Computed values

According to r²SCAN, TiMoN(110) surface (space group I41md, #109) (5.9 Å thin film) has an average nearest-neighbour interatomic distance of 1.976 Å, a film thickness measured between the outermost atomic centers of 4.524 Å and a smallest interatomic separation of 1.866 Å. At the revTPSS level, Al3NAs2(100) surface (space group I-4m2, #119) (7.5 Å thin film) (remark: doubtful: it includes the strain energy of another functional's geometry) shows a surface energy per unit area of 0.67 J/m². When CdTe (F-43m) is measured, the ionisation energy is 5.8 eV. At the HSE06@PBE level, wurtzite cadmium telluride(10-10) surface (space group P63mc, #186) (16.2 Å thin film) shows a VBM depth below vacuum of 5.72 eV. According to LDA, Si2GeC (space group P-4m2, #115) has a mean density of states in a window of roughly ±0.4 eV centred on E_F of 0.195 states/eV per atom. According to MACE-MPA-0 (machine-learned potential), Ba4TiSn3O12 (space group Im-3m, #229) has a G_VRH of 86.70 GPa, a VRH-averaged elastic modulus E of 215.3 GPa, a max. Γ phonon freq. (computed cell) of 689.5 1/cm, an energy relative to the composition-weighted average of BaTiO3 and BaSnO3 in their R3m forms of 7.364 meV/atom, an isotropic Poisson ratio (VRH) of 0.242 and a longitudinal sound velocity v_l (polycrystalline) of 6.173 km s⁻¹. At the HSE06@PBE level, a nanosheet of W2MoS6 (space group Cm, #8) (2 ML) shows a theoretical E_g^dir of 2.257 eV. At the GGA-PBEsol level, B2 RuTi(110) surface (12.9 Å thin film) shows an electron work function of 4.52 eV. According to GGA-PBEsol, GdZnSi(11-20) surface (space group P-6m2, #187) (4.1 Å thin film) has a net magnetic moment μ of 2.45 μB/atom. According to PBE+D3(BJ), V substituting for W (next to 3 S and 3 Se) in WSeS (space group P-6m2) (25% V) (remark: doubtful: the moment doesn't fit the electron count, so bands are partly filled on this k-mesh) has a net magnetic moment of the simulation cell (spin only) of 0.840 μ_B and a highest spin magnetic moment among all atomic sites of 0.792 μ_B. In the lab, bulk TiS3 (P21/m) shows a band gap of 1.3 eV. At the rVV10 level, a sheet of TiS3 (space group P21/m) (1 layer) shows a theoretical E_g^dir of 0.342 eV. At the GGA-PBEsol level, substitutional Pb on the Al site in lithium aluminum disulfide (LiAlS2) (space group P3m1, #156) (1-in-9 replacement) shows a substitutional energy of 2.04 eV. According to GGA-PBEsol, substitutional Ti on the Ta site in ZrTaC2 (space group R-3m, #166) (1-in-7 replacement) has a substitutional energy of -0.32 eV. According to r2SCAN+rVV10, rocksalt cesium chloride(110) surface (4.9 Å thin film) has an EA of 0.75 eV. According to RPBE, the (001) surface of rock-salt TiN (space group Fm-3m) (8.4 Å film) (remark: doubtful: it includes the strain energy of another functional's geometry) has a surface energy per unit area of 0.99 J/m². According to SevenNet-0 (machine-learned potential), LaCeB4C4 (space group P4/m, #83) has a G_VRH of 73.23 GPa, a VRH-averaged elastic modulus E of 188.1 GPa, a max. Γ phonon freq. (computed cell) of 1291 1/cm, an energy relative to the composition-weighted average of CeB2C2 and LaB2C2 in their P4/mbm forms of 4.028 meV/atom, an isotropic Poisson ratio (VRH) of 0.284 and a longitudinal sound velocity v_l (polycrystalline) of 6.662 km s⁻¹. At the PBE+D3(BJ) level, substitutional As on the Se site (site 1 of 2) in gamma-indium monoselenide (space group R3m, #160) (1-in-14 replacement) shows a substitutional energy of 1.49 eV.